Calculated properties

According to r²SCAN+U, MgNiSnO4 in Imma has a modulus of rigidity (G) of 69.2 GPa, a Young modulus of 181 GPa, a Poisson ratio of 0.31, a theoretical density of 5.49 g/cc, a bulk modulus of elasticity of 158 GPa and a universal anisotropy index (5G_V/G$_{R}$ + K$_{V}$/K$_{R}$ − 6) of 0.60.